Simulation summary

With r²SCAN, we obtain for CoBiS in Pmn21 ((010) biaxial strain, ε = +1.5%) a longest Co–neighbour distance in the first coordination sphere of 2.588 Å and an out-of-plane strain normal to (010) of -1.165 %.

With r²SCAN, we obtain for Y2CoRu3P4 in C222 a longest Co–neighbour distance in the first coordination sphere of 2.291 Å.

With r²SCAN, we obtain for CoGe2 in Cmce ((100) biaxial strain, ε = +1.5%) a longest Co–neighbour distance in the first coordination sphere of 2.504 Å and an out-of-plane strain normal to (100) of -1.060 %.

With r²SCAN, we obtain for CoMo3 in Immm a longest Co–neighbour distance in the first coordination sphere of 3.139 Å.

Calculations on CoAsO4 in C2/m (under 2 GPa) with r²SCAN+D3(BJ) yield a longest Co–neighbour distance in the first coordination sphere of 1.902 Å and a volume change of -3.925 %.

Calculations on Zr2NbCo2 in Immm with r²SCAN yield a longest Co–neighbour distance in the first coordination sphere of 2.463 Å.

With r²SCAN, we obtain for Ru2Co2Ni in P2/m ((001) biaxial strain, ε = -2%) a longest Co–neighbour distance in the first coordination sphere of 2.641 Å and an out-of-plane strain normal to (001) of 1.215 %.

Calculations on Mo2RhCo in Pmmm (under uniaxial strain of +1.2% in the [001] direction) with r²SCAN yield a longest Co–neighbour distance in the first coordination sphere of 2.710 Å and an average transverse strain of -0.277 %.

With HSE06, we obtain for CoSnCl5F in P1 (under 1 GPa) a longest Co–neighbour distance in the first coordination sphere of 2.485 Å and a volume change of -3.160 %.

Calculations on monoclinic CoAs2 (under uniaxial strain of +1% in the [010] direction) with r²SCAN yield a longest Co–neighbour distance in the first coordination sphere of 2.399 Å and an average transverse strain of -0.132 %.

Calculations on NbCoMo4 in Cmm2 ((001) biaxial strain, ε = +1.6%) with r²SCAN yield a longest Co–neighbour distance in the first coordination sphere of 2.875 Å and an out-of-plane strain normal to (001) of -1.546 %.

With r²SCAN, we obtain for CoSi in Pnma (under uniaxial strain of +0.5% in the [010] direction) a longest Co–neighbour distance in the first coordination sphere of 2.355 Å.

With r²SCAN+rVV10, we obtain for CoPtSe4 in P2/m (under uniaxial strain of -1.5% in the [010] direction) a longest Co–neighbour distance in the first coordination sphere of 2.375 Å and an average transverse strain of 0.502 %.

With r²SCAN, we obtain for MoCo2 in Immm ((001) biaxial strain, ε = +2%) a longest Co–neighbour distance in the first coordination sphere of 2.648 Å and an out-of-plane strain normal to (001) of -1.233 %.